First-principles data

LAK on r2SCAN geometries predicts that an O atom (bonded to 1 In, 1 Ga and 1 Zn at 1.86 to 2.09 Å) in InGaZnO4 with an amorphous structure (defect-free, quenched sample 1) (remark: such values missed their lab check; a learned potential made the glass) has a ¹⁷O QCC (C_Q) of 4.19 MHz.